Calculations on Pd₅CuZnH₃ [I4mm, #107] with r2SCAN+rVV10 yield a G-modulus of 51 GPa and a tensile modulus of 139 GPa.
Calculations on HgGaSi5As3 [P1] with r2SCAN+rVV10 yield a G-modulus of 50 GPa and a tensile modulus of 123 GPa.
Calculations on MgGe3Te4 [R-3m] with r2SCAN+rVV10 yield a G-modulus of 37 GPa and a tensile modulus of 91 GPa.
Calculations on Cu₂Ge [Pnma, #62] with DFT-r2SCAN yield a G-modulus of 24 GPa and a tensile modulus of 68 GPa.
Calculations on SnMo₂O₈ [P2₁3, #198] with DFT-r2SCAN yield a G-modulus of 33 GPa and a tensile modulus of 89 GPa.
Calculations on Tl₃AsS₃ [R3m, #160] with r2SCAN+rVV10 yield a G-modulus of 10 GPa and a tensile modulus of 26 GPa.
With DFT-r2SCAN, we obtain for SrLaVO₅ [P2₁/c, #14] a G-modulus of 33 GPa and a tensile modulus of 86 GPa.
Calculations on CaY₃Te₄ [Pm3̄m, #221] with r2SCAN+rVV10 yield a G-modulus of 31 GPa and a tensile modulus of 80 GPa.
With r2SCAN+U, we obtain for Y₄Cu₂O₇ [C2/m, #12] a G-modulus of 35 GPa and a tensile modulus of 95 GPa.
With DFT-r2SCAN, we obtain for FeO₂ [P4₂/mnm, #136] a G-modulus of 71 GPa and a tensile modulus of 181 GPa.
Calculations on TlCuZn2As2S6 [I-42m] with DFT-r2SCAN yield a G-modulus of 19 GPa and a tensile modulus of 48 GPa.
Calculations on SrPt₂AuO₆ [Cmmm, #65] with DFT-r2SCAN yield a G-modulus of 46 GPa and a tensile modulus of 128 GPa.
Calculations on RbNbS₂ [P6₃/mmc, #194] with r2SCAN+rVV10 yield a G-modulus of 50 GPa and a tensile modulus of 124 GPa.
Calculations on CrSi2-type NbGe₂ with DFT-r2SCAN yield a G-modulus of 116 GPa and a tensile modulus of 278 GPa.
Calculations on CuAu-ordered Ga₀.₅Al₀.₅N with DFT-r2SCAN yield a G-modulus of 121 GPa and a tensile modulus of 304 GPa.
With DFT-r2SCAN, we obtain for Cs₂SeO₃ [P3̄m1, #164] a G-modulus of 7 GPa and a tensile modulus of 20 GPa.
With DFT-r2SCAN, we obtain for ordered Ge₀.₅Si₀.₅P [R3m, #160] a G-modulus of 23 GPa and a tensile modulus of 56 GPa.
With r2SCAN+rVV10, we obtain for HgTaS₂ [R3̄m, #166] a G-modulus of 20 GPa and a tensile modulus of 52 GPa.
With DFT-r2SCAN, we obtain for Sc₃C₄ [P4/mnc, #128] a G-modulus of 54 GPa and a tensile modulus of 140 GPa.
Calculations on In2GeSe [I-42d] with r2SCAN+rVV10 yield a G-modulus of 22 GPa and a tensile modulus of 57 GPa.
Calculations on Hf₂Ni₂Sn [P4₂/mnm, #136] with DFT-r2SCAN yield a G-modulus of 77 GPa and a tensile modulus of 199 GPa.
With r2SCAN+U, we obtain for VO [C2/m] a G-modulus of 109 GPa and a tensile modulus of 270 GPa.
With r2SCAN+rVV10, we obtain for PtInTe [Pbca] a G-modulus of 51 GPa and a tensile modulus of 132 GPa.
With DFT-r2SCAN, we obtain for Sr₂HfO₄ [Pbam, #55] a G-modulus of 63 GPa and a tensile modulus of 161 GPa.